Computed values

DD-r²SCAN run on wurtzite aluminium nitride (P6_3mc, hexagonal), defect pair of a Si substitutional on Al and a Li substitutional on Al, lowest-energy configuration for each charge state (remark: not checked against measurements) finished: lowest principal value of the elastic dipole (positive if it expands the crystal) (charge -1, Fermi level at the valence band top) = -7.9 eV, middle principal value of the elastic dipole (positive if it expands the crystal) (charge -1, Fermi level at the valence band top) = 2.7 eV, highest principal value of the elastic dipole (positive if it expands the crystal) (charge -1, Fermi level at the valence band top) = 4.6 eV
HSE06 run on zinc-blende ZnS (F-43m), Cl on S's site next to a vacancy of S, in its lowest form at each charge (remark: the pair may not be bound; not checked against measurements) finished: lowest principal value of the elastic dipole (positive if it expands the crystal) (charge +3, Fermi level at the valence band top) = 15.5 eV, middle principal value of the elastic dipole (positive if it expands the crystal) (charge +3, Fermi level at the valence band top) = 16.3 eV, highest principal value of the elastic dipole (positive if it expands the crystal) (charge +3, Fermi level at the valence band top) = 16.4 eV
DD-r²SCAN run on monoclinic hafnium(IV) oxide (P2_1/c, monoclinic), defect pair of a Ti substitutional on Hf and a S substitutional on O, lowest-energy configuration for each charge state (remark: the supercell may bias an open shell's anisotropy; not checked against measurements) finished: lowest principal value of the elastic dipole (positive if it expands the crystal) (charge -2, Fermi level at the valence band top) = -1.2 eV, middle principal value of the elastic dipole (positive if it expands the crystal) (charge -2, Fermi level at the valence band top) = 12.3 eV, highest principal value of the elastic dipole (positive if it expands the crystal) (charge -2, Fermi level at the valence band top) = 22.4 eV
HSE06 run on CaF2 (calcium difluoride) (Fm-3m, cubic), defect pair of a vacancy on the Ca sublattice and a La substitutional on Ca, lowest-energy configuration for each charge state (remark: the supercell may bias an open shell's anisotropy; not checked against measurements) finished: lowest principal value of the elastic dipole (positive if it expands the crystal) (charge 0) = 6.2 eV, middle principal value of the elastic dipole (positive if it expands the crystal) (charge 0) = 8.8 eV, highest principal value of the elastic dipole (positive if it expands the crystal) (charge 0) = 10.2 eV
r2SCAN run on alpha-gallium mononitride, defect pair of a Ca substitutional on Ga and a B substitutional on Ga, lowest-energy configuration for each charge state (remark: not checked against measurements) finished: lowest principal value of the elastic dipole (positive if it expands the crystal) (charge 0) = 0.9 eV, middle principal value of the elastic dipole (positive if it expands the crystal) (charge 0) = 1.6 eV, highest principal value of the elastic dipole (positive if it expands the crystal) (charge 0) = 14.7 eV
HSEsol run on rutile SnO2 (P42/mnm), Al on Sn's site next to Nb on Sn's site, in its lowest form at each charge (remark: the supercell may bias an open shell's anisotropy; not checked against measurements) finished: lowest principal value of the elastic dipole (positive if it expands the crystal) (charge +1, Fermi level at the valence band top) = -17.3 eV, middle principal value of the elastic dipole (positive if it expands the crystal) (charge +1, Fermi level at the valence band top) = -17.0 eV, highest principal value of the elastic dipole (positive if it expands the crystal) (charge +1, Fermi level at the valence band top) = -4.5 eV
DD-r²SCAN run on C-type yttrium sesquioxide, defect pair of a F substitutional on O and a Ca substitutional on Y, lowest-energy configuration for each charge state (remark: the supercell may bias an open shell's anisotropy; not checked against measurements) finished: lowest principal value of the elastic dipole (positive if it expands the crystal) (charge -1, Fermi level at the valence band top) = 3.4 eV, middle principal value of the elastic dipole (positive if it expands the crystal) (charge -1, Fermi level at the valence band top) = 5.2 eV, highest principal value of the elastic dipole (positive if it expands the crystal) (charge -1, Fermi level at the valence band top) = 5.8 eV
HSE06 run on ZrSiO4 (I41/amd), Y on Zr's site next to interstitial H, in its lowest form at each charge (remark: the pair may not be bound; not checked against measurements) finished: lowest principal value of the elastic dipole (positive if it expands the crystal) (charge -2, Fermi level at the valence band top) = 10.5 eV, middle principal value of the elastic dipole (positive if it expands the crystal) (charge -2, Fermi level at the valence band top) = 17.2 eV, highest principal value of the elastic dipole (positive if it expands the crystal) (charge -2, Fermi level at the valence band top) = 25.3 eV
HSE06 run on alpha-aluminum(III) oxide (R-3c, rhombohedral), defect pair of a Si substitutional on Al and a Ca substitutional on Al, lowest-energy configuration for each charge state (remark: not checked against measurements) finished: lowest principal value of the elastic dipole (positive if it expands the crystal) (charge -2, Fermi level at the valence band top) = 15.9 eV, middle principal value of the elastic dipole (positive if it expands the crystal) (charge -2, Fermi level at the valence band top) = 44.3 eV, highest principal value of the elastic dipole (positive if it expands the crystal) (charge -2, Fermi level at the valence band top) = 48.5 eV
r2SCAN run on zinc-blende GaP (F-43m), Si on Ga's site next to Si on Ga's site, in its lowest form at each charge (remark: not checked against measurements) finished: lowest principal value of the elastic dipole (positive if it expands the crystal) (charge 0) = -5.8 eV, middle principal value of the elastic dipole (positive if it expands the crystal) (charge 0) = -4.2 eV, highest principal value of the elastic dipole (positive if it expands the crystal) (charge 0) = 1.7 eV
HSE06 run on 4H-carborundum, defect pair of a Si antisite on the C site and a Si antisite on the C site, lowest-energy configuration for each charge state (remark: not checked against measurements) finished: lowest principal value of the elastic dipole (positive if it expands the crystal) (charge +1, Fermi level at the valence band top) = 28.4 eV, middle principal value of the elastic dipole (positive if it expands the crystal) (charge +1, Fermi level at the valence band top) = 46.8 eV, highest principal value of the elastic dipole (positive if it expands the crystal) (charge +1, Fermi level at the valence band top) = 49.3 eV
r2SCAN run on zinc-blende GaAs (F-43m), interstitial Mo, in its lowest form at each charge finished: lowest principal value of the elastic dipole (positive if it expands the crystal) (charge +1, Fermi level at the valence band top) = 4.0 eV, middle principal value of the elastic dipole (positive if it expands the crystal) (charge +1, Fermi level at the valence band top) = 4.0 eV, highest principal value of the elastic dipole (positive if it expands the crystal) (charge +1, Fermi level at the valence band top) = 5.8 eV
HSE06 run on diamond (carbon), defect pair of Si at a substitutional site and Al at a substitutional site, lowest-energy configuration for each charge state (remark: the pair may not be bound) finished: lowest principal value of the elastic dipole (positive if it expands the crystal) (charge 0) = 30.1 eV, middle principal value of the elastic dipole (positive if it expands the crystal) (charge 0) = 62.5 eV, highest principal value of the elastic dipole (positive if it expands the crystal) (charge 0) = 62.5 eV
DD-r²SCAN run on β-gallium sesquioxide, defect pair of a S substitutional on O and a Mg substitutional on Ga, lowest-energy configuration for each charge state (remark: the pair may not be bound; not checked against measurements) finished: lowest principal value of the elastic dipole (positive if it expands the crystal) (charge -1, Fermi level at the valence band top) = 13.5 eV, middle principal value of the elastic dipole (positive if it expands the crystal) (charge -1, Fermi level at the valence band top) = 17.0 eV, highest principal value of the elastic dipole (positive if it expands the crystal) (charge -1, Fermi level at the valence band top) = 22.5 eV
HSE06 run on α-quartz germanium(IV) oxide (P3_121, trigonal), interstitial Cl atom, at the lowest point of the migration energy curve (remark: not checked against measurements) finished: lowest principal value of the elastic dipole (positive if it expands the crystal) (charge +1, Fermi level at the valence band top) = 2.6 eV, middle principal value of the elastic dipole (positive if it expands the crystal) (charge +1, Fermi level at the valence band top) = 3.3 eV, highest principal value of the elastic dipole (positive if it expands the crystal) (charge +1, Fermi level at the valence band top) = 5.6 eV
r2SCAN run on rhombohedral perovskite lanthanum aluminium oxide, interstitial Ar atom, at the lowest point of the migration energy curve (remark: rough, as the host's stress is far from linear; a rival form or path lies close; not checked against measurements) finished: lowest principal value of the elastic dipole (positive if it expands the crystal) (charge 0) = 30.4 eV, middle principal value of the elastic dipole (positive if it expands the crystal) (charge 0) = 35.3 eV, highest principal value of the elastic dipole (positive if it expands the crystal) (charge 0) = 40.9 eV